Formula; Symmetry; System; Method; Remark; Result
AgNiCuAl; P4mm; (110) surface, 6.2 Å film; DFT-r2SCAN; doubtful; density of states within about 0.2 eV of the Fermi energy 0.468 states/eV per atom
HfSe3TeZr; P3m1; Bi on the Te site (BiTe), 1 in every 4 substituted; r2SCAN+D3(BJ); -; density of states within about 0.4 eV of the Fermi energy 0.219 states/eV per atom
AlAsBiGa (11-20); R3m; d_slab = 6.5 Å; DFT-PBE; -; "⟨d_NN⟩ 2.560 angstrom; film thickness t from the outermost nuclear positions 5.138 angstrom; shortest interatomic contact 2.460 angstrom"
zirconium titanate (100); I-4m2; d_slab = 5.9 Å; MS2; -; electron affinity (EA) 3.88 eV